According to r2SCAN+rVV10, AuSbS₂ (space group P1̄) has an elastic constant C45 of 1.9 GPa, an elastic constant C46 of 10.7 GPa and an elastic constant C56 of 6.8 GPa. According to DFT (r2SCAN), phosgenite-type lead bromocarbonate has an elastic constant C11 of 67.6 GPa, an elastic constant C12 of 32.9 GPa, an elastic constant C13 of 22.7 GPa, an elastic constant C33 of 81.4 GPa, an elastic constant C44 of 6.5 GPa and an elastic constant C66 of 26.0 GPa. According to r2SCAN+rVV10, C₂₀H₂₈N₆O₆ (space group P1̄) has an elastic constant C44 of 11.8 GPa, an elastic constant C55 of 15.0 GPa, an elastic constant C66 of 5.3 GPa, an elastic constant C14 of -8.2 GPa, an elastic constant C15 of 7.5 GPa and an elastic constant C16 of -3.7 GPa. At the DFT (r2SCAN) level, Cu2MgSi4O12 (space group P-1) shows an elastic constant C45 of 13.1 GPa, an elastic constant C46 of 5.9 GPa and an elastic constant C56 of -12.0 GPa.